crystal, symmetry, functional, ΔEf [eV per atom]
TiIrRuCu, Pmmm, PET-OMAD-S (machine-learned potential), -0.4